Computed values

According to SevenNet-l3i5 (machine-learned potential), HfBa2GeO6 in P4/mmm, tetragonal has a shear modulus (Hill average) of 100.4 GPa, a Young's modulus (Hill average) of 246.7 GPa, an elastic constant C11 of 281.6 GPa, an elastic constant C12 of 88.30 GPa, an elastic constant C13 of 90.61 GPa and an elastic constant C33 of 261.9 GPa.

According to r2SCAN, Tl2BaSe2O8 in R-3m, rhombohedral has a shear modulus (Hill average) of 9.88 GPa, a Young's modulus (Hill average) of 27.31 GPa, an elastic constant C11 of 50.58 GPa, an elastic constant C12 of 39.52 GPa and an elastic constant C13 of 28.16 GPa.

According to MACE-MPA-0 (machine-learned potential), IrUSb in F-43m, cubic has a shear modulus (Hill average) of 55.14 GPa, a Young's modulus (Hill average) of 146.4 GPa, an elastic constant C11 of 215.4 GPa, an elastic constant C12 of 105.1 GPa, an elastic constant C44 of 55.11 GPa and a Poisson's ratio (Hill average) of 0.328.

According to LDA, Ba2SBr2 in R-3m, rhombohedral (in the Pb2SBr2 lattice) has a shear modulus (Hill average) of 16.63 GPa, a Young's modulus (Hill average) of 46.26 GPa, an elastic constant C11 of 91.98 GPa, an elastic constant C12 of 47.17 GPa and an elastic constant C13 of 67.69 GPa.

At the PBEsol level, Ga2SbBi in P-4m2, tetragonal shows a shear modulus (Hill average) of 24.57 GPa, a Young's modulus (Hill average) of 62.68 GPa, an elastic constant C11 of 83.13 GPa, an elastic constant C12 of 21.64 GPa, an elastic constant C13 of 34.81 GPa and an elastic constant C33 of 69.57 GPa.

According to PET-MAD-S 1.6 (machine-learned potential), SrCaMgH6 in P3m1 has a shear modulus (Hill average) of 35.41 GPa, a Young's modulus (Hill average) of 85.45 GPa, an elastic constant C11 of 91.15 GPa, an elastic constant C12 of 26.57 GPa, an elastic constant C13 of 25.75 GPa and an elastic constant C33 of 98.39 GPa.

At the SevenNet-l3i5 (machine-learned potential) level, NpLi3O4 in Fmmm, orthorhombic shows a shear modulus (Hill average) of 46.81 GPa, a Young's modulus (Hill average) of 119.1 GPa, a Poisson's ratio (Hill average) of 0.273, a longitudinal speed of sound in a polycrystal of 4.881 km/s, a transverse speed of sound in a polycrystal of 2.728 km/s and an elastic Debye temperature of 411.3 K.

According to SevenNet-l3i5+D3(BJ) (machine-learned potential), C16H22Br6F2As2Sn in P-1, triclinic has a shear modulus (Hill average) of 3.63 GPa, a Young's modulus (Hill average) of 9.54 GPa and a Poisson's ratio (Hill average) of 0.314.

According to MACE-MPA-0 (machine-learned potential), In3Al3Sb2As4 in P3m1 has a shear modulus (Hill average) of 23.07 GPa, a Young's modulus (Hill average) of 60.55 GPa, an elastic constant C11 of 90.83 GPa, an elastic constant C12 of 37.88 GPa, an elastic constant C13 of 32.16 GPa and an elastic constant C33 of 97.62 GPa.

At the r2SCAN level, AlBa2GeP in P21/m, monoclinic (in the Ba2AlSnP lattice) shows a shear modulus (Hill average) of 12.12 GPa, a Young's modulus (Hill average) of 30.71 GPa, a Poisson's ratio (Hill average) of 0.266, a longitudinal speed of sound in a polycrystal of 3.164 km/s and a transverse speed of sound in a polycrystal of 1.786 km/s.

According to PET-OMat-S (machine-learned potential), Ni3Fe3V2 in Pmmm, orthorhombic has a shear modulus (Hill average) of 94.51 GPa, a Young's modulus (Hill average) of 233.9 GPa, a Poisson's ratio (Hill average) of 0.237, a longitudinal speed of sound in a polycrystal of 5.808 km/s, a transverse speed of sound in a polycrystal of 3.408 km/s and an elastic Debye temperature of 500.3 K.

According to PET-OMat-S (machine-learned potential), In4HgPd in P4/mmm, tetragonal has a shear modulus (Hill average) of 13.12 GPa, a Young's modulus (Hill average) of 35.74 GPa, an elastic constant C11 of 63.53 GPa, an elastic constant C12 of 34.66 GPa, an elastic constant C13 of 34.49 GPa and an elastic constant C33 of 55.59 GPa.

According to PET-OMAD-S (machine-learned potential), MgAg2S2 in P21/c, monoclinic has a shear modulus (Hill average) of 12.45 GPa, a Young's modulus (Hill average) of 35.13 GPa, a Poisson's ratio (Hill average) of 0.410, a longitudinal speed of sound in a polycrystal of 3.937 km/s, a transverse speed of sound in a polycrystal of 1.536 km/s and an elastic Debye temperature of 193.8 K.

At the PET-OMAD-S (machine-learned potential) level, Pb4SSe3 in Cmmm, orthorhombic shows a shear modulus (Hill average) of 22.91 GPa, a Young's modulus (Hill average) of 59.40 GPa, a Poisson's ratio (Hill average) of 0.296, a longitudinal speed of sound in a polycrystal of 3.105 km/s, a transverse speed of sound in a polycrystal of 1.671 km/s and an elastic Debye temperature of 183.4 K.

According to PBEsol, Zr3TiS6Se2 in R-3m, rhombohedral has a shear modulus (Hill average) of 27.22 GPa, a Young's modulus (Hill average) of 67.52 GPa, an elastic constant C11 of 77.45 GPa, an elastic constant C12 of 23.80 GPa, an elastic constant C13 of 23.33 GPa and an elastic constant C33 of 95.73 GPa.

At the PET-OMAD-S (machine-learned potential) level, Ti3WN6 in Cmc21 shows a shear modulus (Hill average) of 56.54 GPa, a Young's modulus (Hill average) of 151.8 GPa, a Poisson's ratio (Hill average) of 0.342, a longitudinal speed of sound in a polycrystal of 5.995 km/s, a transverse speed of sound in a polycrystal of 2.937 km/s and an elastic Debye temperature of 449.5 K.

At the PET-OMat-S (machine-learned potential) level, CoCuAuAgSn4 in Cm shows a shear modulus (Hill average) of 24.55 GPa, a Young's modulus (Hill average) of 66.48 GPa, a Poisson's ratio (Hill average) of 0.354, a longitudinal speed of sound in a polycrystal of 3.468 km/s, a transverse speed of sound in a polycrystal of 1.647 km/s and an elastic Debye temperature of 200.9 K.

According to optB88-vdW, K2SrSb2O7 in I4/mmm has a shear modulus (Hill average) of 51.55 GPa, a Young's modulus (Hill average) of 129.3 GPa, an elastic constant C11 of 208.1 GPa, an elastic constant C12 of 39.75 GPa, an elastic constant C13 of 40.87 GPa and an elastic constant C33 of 142.3 GPa.

At the MACE-MPA-0 (machine-learned potential) level, NiPbO3 in Pm-3m, cubic shows a shear modulus (Hill average) of 61.74 GPa, a Young's modulus (Hill average) of 160.2 GPa, an elastic constant C11 of 208.3 GPa, an elastic constant C12 of 92.98 GPa, an elastic constant C44 of 64.61 GPa and a Poisson's ratio (Hill average) of 0.297.

At the SevenNet-0 (machine-learned potential) level, TaLi3O4 in I-43m, cubic shows a shear modulus (Hill average) of 53.13 GPa, a Young's modulus (Hill average) of 134.9 GPa, an elastic constant C11 of 143.1 GPa, an elastic constant C12 of 74.96 GPa, an elastic constant C44 of 71.57 GPa and a Poisson's ratio (Hill average) of 0.270.

According to SevenNet-l3i5 (machine-learned potential), SmOBr in R-3m, rhombohedral has a shear modulus (Hill average) of 9.70 GPa, a Young's modulus (Hill average) of 25.35 GPa, an elastic constant C11 of 89.34 GPa, an elastic constant C12 of 32.36 GPa, an elastic constant C13 of 6.48 GPa and an elastic constant C33 of 12.85 GPa.

According to PET-MAD-S 1.6+D3(BJ) (machine-learned potential), CS2 in P42/mnm, tetragonal (remark: doubtful: it relaxed to a cell whose proportions differ from the given one's by over 8%) has a shear modulus (Hill average) of 2.83 GPa, a Young's modulus (Hill average) of 6.94 GPa, an elastic constant C11 of 6.85 GPa, an elastic constant C12 of 2.03 GPa, an elastic constant C13 of 3.25 GPa and an elastic constant C33 of 7.33 GPa.

According to PET-OMAD-S (machine-learned potential), Rh5Hf3 in Pbam, orthorhombic has a shear modulus (Hill average) of 67.02 GPa, a Young's modulus (Hill average) of 180.7 GPa, a Poisson's ratio (Hill average) of 0.348, a longitudinal speed of sound in a polycrystal of 4.565 km/s, a transverse speed of sound in a polycrystal of 2.204 km/s and an elastic Debye temperature of 293.9 K.

According to SevenNet-0 (machine-learned potential), Ni2ZrBaSb2 in R3m, rhombohedral has a shear modulus (Hill average) of 21.92 GPa, a Young's modulus (Hill average) of 58.37 GPa, an elastic constant C11 of 97.89 GPa, an elastic constant C12 of 47.99 GPa, an elastic constant C13 of 39.81 GPa and an elastic constant C33 of 75.24 GPa.